Crystal	Case	Functional	Remark	Result
α-cristobalite SiO₂(101) surface with 4.9 single silanol groups per nm²	C atom (in C10H12HfLaO3; bonded to H, 2 C and La; one of 10 alike) of the adsorbed product of the step Hf-O-H* + LaCp3 → Hf-O-La(C5H5)2* + CpH (earlier: HfCl4 binds at O-H and loses Cl as HCl, then H2O replaces the grafted group's Cl with OH, releasing HCl (three times)), surface concentration Γ = 0.61 nm⁻²	PBEsol ΔSCF on r²SCAN+rVV10 geometries	not checked against measurements; the product may have lower forms; less sure, as electrons probably drifted into a level that the hole pulls down	core-level C 1s binding-energy shift (relative to C bonded to H, 2 C and La in gaseous LaCp3) 0.07 eV
clean Ru(0001) surface	C atom (bonded to 3 H and C) of intact adsorbed MeCHO, surface concentration Γ = 0.99 nm⁻²	RPBE ΔSCF on r²SCAN+rVV10 geometries	not checked against measurements; at best metastable, as a reacted form is lower	core-level C 1s binding-energy shift (relative to C bonded to 3 H and C in gaseous MeCHO, after adding the adsorbate-free surface's work function) -1.99 eV